{"compound": "Cs3Tm11Te18", "space_group": "C2/m", "method": "r2SCAN+rVV10", "nearest neighbours (Tm–Te) [Å]": 2.95, "nearest neighbours (Cs–Te) [Å]": 3.84}
{"compound": "NiFe2I6Br2", "space_group": "P-3", "method": "r2SCAN+U+rVV10", "nearest neighbours (Fe–Br) [Å]": 2.29, "nearest neighbours (Fe–I) [Å]": 2.59, "nearest neighbours (Ni–I) [Å]": 2.77}